Calculated properties

formula; system; theory; remark; quadrupole coupling C_Q of ⁶⁷Zn [MHz]
amorphous InGaZnO4 of low density (4.75 g/cm³); Zn atom (bonded to 4 O at 1.87 to 2.10 Å), defect-free, quenched sample 3; LAK on r2SCAN geometries; "such values missed their lab check; a learned potential made the glass"; -32.0